First-principles data

With r2SCAN meta-GGA, we obtain for CsZnVO4·H2O (space group P1) a K$_{0}$ of 47 GPa. With r2SCAN meta-GGA, we obtain for CeHfO6Sr2 (space group P2_1/c) a K$_{0}$ of 142 GPa. With r2SCAN+rVV10, we obtain for K3O (space group P63/mcm) a K$_{0}$ of 4 GPa. Calculations on MgPaCAs (space group P4/nmm) with r2SCAN meta-GGA yield a K$_{0}$ of 77 GPa. With r2SCAN+U, we obtain for Lu4HfTi3O14 (space group Cm) a K$_{0}$ of 165 GPa. With r2SCAN+rVV10, we obtain for W$_{2}$HgSmO$_{8}$ (space group P-1) a K$_{0}$ of 53 GPa. With r2SCAN meta-GGA, we obtain for TaDyB$_{4}$ (space group P6/mmm) a K$_{0}$ of 236 GPa. Calculations on Cu$_{3}$Bi$_{4}$AgO$_{4}$S$_{4}$ (space group P-42m) with r2SCAN+rVV10 yield a K$_{0}$ of 96 GPa. Calculations on Fe$_{2}$F$_{7}$ (space group Imma) with r2SCAN+U yield a K$_{0}$ of 30 GPa. With r2SCAN meta-GGA, we obtain for CaVO$_{5}$As (space group P2$_{1}$) a K$_{0}$ of 83 GPa. Calculations on Ta$_{2}$CaS$_{4}$ (space group Pnnm) with r2SCAN meta-GGA yield a K$_{0}$ of 86 GPa. Calculations on AlLi$_{2}$BS$_{4}$ (space group I-4) with r2SCAN meta-GGA yield a K$_{0}$ of 60 GPa. Calculations on Sr$_{7}$Ge$_{5}$N$_{4}$ (space group P2$_{1}$/m) with r2SCAN+rVV10 yield a K$_{0}$ of 55 GPa. With r2SCAN meta-GGA, we obtain for ZnMgSb$_{4}$ (space group Pc) a K$_{0}$ of 39 GPa. With DFT (PBEsol), we obtain for Tc$_{2}$ZrSc (space group Fm-3m) a K$_{0}$ of 168 GPa. With r2SCAN+rVV10, we obtain for Ca$_{3}$SrSb$_{4}$S$_{8}$F$_{4}$ (space group P1) a K$_{0}$ of 36 GPa.